When Se_Si-S_Si in silicon (Si) (charge +1, spin 1/2, about C3v symmetry, nucleus: Si with 1 S at 2.29 Å and 3 Si at 2.33 to 2.36 Å, with the most spin, mean of 3 alike) is calculated with r2SCAN on HSE06 geometries (remark: probably depends on the cell's size; sensitive to the k-mesh; the isotropic part lacks core polarization), the ²⁹Si isotropic hyperfine coupling constant is -21.7 MHz and the ²⁹Si anisotropic HFCC A_aniso (A∥ = A_iso + 2A_aniso) is -5.87 MHz.
We ran r2SCAN+rVV10 on the etch step *RuI + *I → RuI2(g) (the Ru is an adatom, and takes I from the terrace) on Ru(0001) with 1.0 I per nm² on its terrace (1.01 nm² cell) (remark: not checked against measurements) and found that its reverse activation barrier relative to the adsorbed products is 0.03 eV.
We ran transition-state theory on HSE06-D3(BJ)//r2SCAN+rVV10 with a CCSD(T) cluster correction on the reaction O-Sn(NMe2)2(OH)* + H2O → O-Sn(NMe2)(OH)2* + HNMe2 (co-reactant's ligand exchange; following O-H* + Sn(NMe2)4 → O-Sn(NMe2)3* + HNMe2 and then O-Sn(NMe2)3* + H2O → O-Sn(NMe2)2(OH)* + HNMe2; the grafted Sn is bonded to one O of the surface) on α-cristobalite SiO2(101) with a single-silanol surface concentration of 4.9 × 10¹⁴ cm⁻² (in-plane supercell area of 1.63 nm²) (remark: r2SCAN+rVV10 missed its lab check on barriers; the products lie above the transition state) and found that its log_10 r for barrier crossing from the gas phase (r in s⁻¹ per unoccupied site, p = 1 Torr, T = 100 °C) is 4.1, its log_10 r for barrier crossing from the gas phase (r in s⁻¹ per unoccupied site, p = 1 Torr, T = 200 °C) is 3.3, its log_10 r for barrier crossing from the gas phase (r in s⁻¹ per unoccupied site, p = 1 Torr, T = 300 °C) is 2.7, its log_10 r for barrier crossing from the gas phase (r in s⁻¹ per unoccupied site, p = 1 Torr, T = 400 °C) is 2.4, its lg(k/s⁻¹) for passage over the barrier from the adsorbed state at 100 °C is 6.8 and its lg(k/s⁻¹) for passage over the barrier from the adsorbed state at 200 °C is 7.9.
We ran r²SCAN on an O atom (bonded to 2 In and 1 Ga; 3.16 Å from the defect) at an O vacancy with one H 2.7 Å away (charge -1; as H on metal; the missing O was bonded to 3 In; the metals nearest to the vacant site are Ga at 1.6 Å, In at 2.1 Å, In at 2.1 Å, In at 2.2 Å and In at 3.9 Å) in amorphous InGaZnO_x (In/Ga/Zn molar ratio 10/1/1) (remark: such values missed their lab check; a learned potential made the glass; it may ionize in a larger cell; metals trap two of the electrons, and in HSE06 such forms are almost never as stable as charge +1) and found that its oxygen-17 quadrupolar coupling C_Q is 6.43 MHz and its quadrupolar asymmetry is 0.12.
We ran LAK on r2SCAN geometries on an O atom (bonded to 2 In and 1 Ga; 2.32 Å from the defect) at interstitial H (charge +1; as a hydroxyl; nearest metals Ga at 2.4 Å, Zn at 2.6 Å, In at 2.7 Å, Ga at 3.2 Å and Zn at 3.3 Å) in low-density amorphous InGaZnO4 (4.75 g/cm³) (remark: such values missed their lab check; a learned potential made the glass; includes a lasting rearrangement of the glass) and found that its oxygen-17 quadrupolar coupling C_Q is 3.64 MHz.
We ran DD-r2SCAN on v_P in gallium(III) phosphide (GaP) (total magnetic moment 0 μB for q = +3 and 1 μB for q = +2) (remark: one charge is never the lowest (negative U); such values missed their lab check) and found that its emission FWHM at 0 K for electron capture in charge state +3 is 0.15 eV.
We ran optB86b-vdW on a heterobilayer of ZrSSe over SnS2, stacked AbC AcB, with atomic planes S, Zr, Se from the bottom up in the upper layer (bottom-up stacking notation, uppercase anions, strained into a commensurate 1×1 cell) (remark: not checked against measurements) and found that its computed bandgap is 0.42 eV.
We ran transition-state theory on PBEsol with r2SCAN+rVV10's prefactor on an isolated Al atom adsorbed on the basal plane of single-layer 1T-HfSe2 (remark: the same calculation in r2SCAN+rVV10 missed its lab check on barriers) and found that its site-to-site jump frequency per path along the easiest direction at 25 °C is 3.3e+08 s⁻¹, its site-to-site jump frequency per path along the easiest direction at 100 °C is 2.1e+09 s⁻¹, its site-to-site jump frequency per path along the easiest direction at 250 °C is 1.7e+10 s⁻¹ and its site-to-site jump frequency per path along the easiest direction at 400 °C is 5.5e+10 s⁻¹.
We ran PBE0-D3(BJ)//ωB97X-D3(BJ) on the gas-phase dissociative electron attachment e⁻ + Ti(OMe)3(OSiMe3) → Ti(OMe)2(OSiMe3) + OCH3⁻ (remark: not checked against measurements) and found that its thermodynamic threshold energy at 0 K is 2.51 eV.
We ran r²SCAN on an O atom (bonded to 1 In and 3 Zn; 2.49 Å from the defect) at an O vacancy (charge +2; the missing O was bonded to 1 In and 3 Zn; nearest metals Zn at 2.3 Å, In at 2.3 Å, Zn at 2.6 Å, Zn at 2.7 Å and Zn at 2.7 Å) in amorphous In-Zn mixed oxide with a molar In-to-Zn ratio of 1:3 (remark: such values missed their lab check; a learned potential made the glass) and found that its oxygen-17 quadrupolar coupling C_Q is -2.40 MHz and its quadrupolar asymmetry is 0.20.
We ran r2SCAN on HSE06 geometries on v_N-Mg_Al in aluminum nitride (AlN) (charge -1, spin 1/2, about Cs symmetry, nucleus: N with 4 Al at 1.88 to 1.90 Å, 1.9 Å from the atom with the most spin, mean of 2 alike) (remark: in a test radical the isotropic part was over 25% off the all-electron value) and found that its isotropic ¹⁴N hfcc is 12.9 MHz and its ¹⁴N anisotropic hyperfine constant b (A∥ = a + 2b) is 1.12 MHz.
When 2 H added to a Ga vacancy near the interface of a-Al2O3 deposited on a-InGaZnO4 (2.2 Å deep in a-InGaZnO4, measured from interface 1) is calculated with TASK (remark: one site in one model; a metastable level in HSE06; the glass itself may hold the carrier; the passivant doesn't stay bonded at the defect; includes a wider rearrangement of the stack; an unsure charge correction; the same calculation in HSE06 missed its lab check), the thermodynamic charge-state transition energy (0/-1) measured from the valence band top of amorphous InGaZnO4 is 0.28 eV.
We ran RPBE//rev-vdW-DF2 on the reaction Ir(C2H4)2(Cp)* → Ir(C2H4)(Cp)* + C2H4* on Ir(111) precovered with 5.6 CO per nm² (in-plane cell area 1.61 nm²) (remark: DFT didn't follow the whole path) and found that its ETS − E(gas-phase reactant) is 3.44 eV.
When Zn-Ti co-doped wurtzite AlN with 16.7% Zn and 16.7% Ti on the cation sites ((0001) film, equibiaxial strain +2%, one SQS realization (Al32Zn8Ti8N48), lowest unconstrained path found for polarization switching in 48 f.u.) is calculated with r2SCAN+rVV10 (remark: not checked against measurements), the ferroelectric switching barrier is 72.1 meV per formula unit.
When Fe_Al in zinc blende aluminium phosphide (F-43m, cubic) (charge q = 0, 2S = 5) is calculated with r²SCAN, the Fe displacement from the ideal lattice site is 0.00 Å.
When a Ga atom (bonded to 5 O; 3.45 Å from the defect) at interstitial H (charge +1; as a hydroxyl; nearest metals Ga at 2.4 Å, Ga at 2.5 Å, Zn at 2.5 Å, Ga at 2.6 Å and Ga at 3.4 Å) in amorphous Ga-Zn mixed oxide with a molar Ga-to-Zn ratio of 2:1 is calculated with LAK on r2SCAN geometries (remark: such values missed their lab check; a learned potential made the glass; includes a lasting rearrangement of the glass), the C_Q(⁷¹Ga) is 9.6 MHz.
We ran RPBE + transition-state theory with a kT/h prefactor on a Si dangling bond (backed by two O and one Si) near the interface of SiO2 on Si0.75Ge0.25(110) strained to Si (1.4 Å into the amorphous SiO2 from interface 1, total charge 0, reaction: Si-Cl + H2O → Si-OH + HCl) (remark: one path at one site in one model; a higher saddle may be missing; not checked against measurements) and found that its log10 of the zero-point-energy-corrected forward reaction frequency in Hz (s⁻¹) at 125 °C is 2.2, its log10 of the zero-point-energy-corrected forward reaction frequency in Hz (s⁻¹) at 400 °C is 6.8, its log10(k_rev/s⁻¹) with zero-point energy correction at 125 °C is -0.2 and its log10(k_rev/s⁻¹) with zero-point energy correction at 400 °C is 5.4.
When Ca_Al-C_O in α-aluminum oxide (R-3c, rhombohedral) (charge -1, spin 1, about C1 symmetry, nucleus: Al with 5 O at 1.85 to 1.98 Å and 1 C at 2.08 Å, 2.08 Å from the atom with the most spin) is calculated with DD-PBE0 on HSE06 geometries (remark: the isotropic part lacks core polarization), the ²⁷Al isotropic hyperfine coupling constant is 37.2 MHz and the ²⁷Al anisotropic hyperfine constant b (A∥ = a + 2b) is 6.16 MHz.
We ran ωB97M-V/SMD//B3LYP-D4 on the intermediate of the WO2(OH)-OWO2OH + HF reaction (WO3 cluster model, W–O cleavage, in water) (1 further explicit water, etchant at 1 mol/L, a path on which the metal first binds the new group; at this point: with the bond whole and a new group other than water on the metal) and found that its bond order (Wiberg) of the W–O linkage to the departing fragment is 0.66, its q_IAO(central W) is 2.10 e, its IAO atomic charge on the departing O atom is -0.81 e and its WBI of the newly formed W–F bond is 0.62.
When the gas-phase protolysis Ta(CH3)3Cl2 + HBr → Ta(CH3)3BrCl + HCl is calculated with PW6B95-D3(BJ)//ωB97X-D3(BJ) (remark: the same calculation in ωB97M-V missed its lab check on activation energies), the ΔH‡ (298 K, singlet path, vs. separated reactants) is 45.0 kJ/mol.
When the third transition state in the aqueous cleavage of the Si-O bond of Si(NH2)3-OSiH3 (a cluster model of silicon oxynitride) by H2PO4⁻ (3 further explicit waters, etchant at 1 mol/L, associative path; at this point: H transfer) is calculated with B3LYP-D4/C-PCM, the Si–O(leaving group) distance is 1.638 Å and the magnitude of the imaginary wavenumber is 574 cm^-1.
We ran PBE0-D3(BJ)//ωB97X-D3(BJ) on the gas-phase dissociative electron attachment e⁻ + ScH(OiPr)2 → Sc(OiPr)2⁻ + H (remark: not checked against measurements) and found that its thermodynamic threshold energy at 0 K is 2.33 eV.
When Ir-site Ta at the [1-10] symmetric tilt Σ3 (112) grain boundary in CsCl-type IrAl (areal solute density 1/0.88 nm⁻²) is calculated with RPBE (remark: not checked against measurements), the Δ(2γ_int) per solute atom in the Rice-Wang model, solute at its most stable site on either fracture surface (negative = embrittling) is -0.41 eV.
We ran RPBE ΔSCF on r2SCAN+rVV10 geometries on a C atom (bonded to 2 H, O and C; one of 3 alike) of intact adsorbed (3-aminopropyl)triethoxysilane on bare Cu(111) (coverage 0.67 per nm²) (remark: not checked against measurements) and found that its core-level C 1s binding-energy shift (relative to C bonded to 2 H, O and C in gaseous APTES, after adding the adsorbate-free surface's work function) is -0.98 eV.